Computed values

- K3GeF7 (P4/mbm): r2SCAN enthalpy of formation -2.98 eV per atom
- ScBeSi2 (I4/mmm): anisotropic Eliashberg theory in r²SCAN r2SCAN superconducting critical temperature from the anisotropic Eliashberg equations 1.6 K